Task: estimate the HISS result for a neutral Pt monovacancy (site 1 of 3) in Ga3 Pt4 Sn1 Sr2 in P-4m2 (30-atom cell).
Answer: density of states within about 0.4 eV of the Fermi level 0.341 states/eV per atom

Task: estimate the SCAN+rVV10 result for Ag2BiF8 in C2/m.
Answer: density of states within about 0.4 eV of the Fermi level 0.361 states/eV per atom

Q: What does r2SCAN meta-GGA give for a (11-20) film of MoRuGe (about 8 Å thick (on the ordered crystal's own axes))?
A: The calculated band gap is 0.00 eV.

Q: What does mBEEF give for a Ba dopant on a Sr site (14-fold site) in Ag2 Sr3 in R-3 (11.1% Ba)?
A: The density of states within about 0.4 eV of the Fermi level is 0.757 states/eV per atom.

Task: estimate the r2SCAN+SOC result for a Pb dopant on an Al site in Al1 Ba1 Mg1 Pd1 in R3m (1 in 8).
Answer: density of states within about 0.4 eV of the Fermi level 0.652 states/eV per atom

Task: estimate the MS2 result for ramsdellite titanium(IV) oxide(100) in Pnma (18.8 Å film) (remark: doubtful: it includes the strain energy of another functional's geometry).
Answer: surface energy 0.75 J/m2
Measurements on TiO2 (rutile, P42/mnm) find a mean surface energy of 2.2 J/m² (surface enthalpy).

Task: estimate the DFT (PBEsol) result for Ac2 S2 Te1(11-20) in P-3m1 (7.3 Å film).
Answer: electron affinity 2.56 eV

Task: estimate the HSE06 hybrid DFT result for a neutral Y vacancy (site 2 of 4) in Y8C4Bi in C2/m (26-atom cell, from the pure elements) (remark: doubtful: it includes the strain energy of another functional's geometry).
Answer: formation energy 2.77 eV

Task: estimate the DFT (PBEsol) result for a Ga dopant on an Al site (site 2 of 3) in Al3 In2 P5 in Cm (1 in 9).
Answer: substitution energy 0.39 eV

Q: What does DFT (PBEsol) give for a neutral Zn monovacancy in Ge1 K1 Rb1 Zn1 in Amm2 (32-atom cell, from the pure elements)?
A: The formation energy is 1.25 eV.

Q: What does r2SCAN+SOC give for Zn3Ga2Ge3N8 in Cmm2?
A: The density of states within about 0.4 eV of the Fermi level is 0.034 states/eV per atom.

Q: What does DFT (PBEsol) give for Co substituting for Rh in Mg4IrRhSn2 in P-6m2 (1 in 4)?
A: The density of states within about 0.4 eV of the Fermi level is 0.419 states/eV per atom.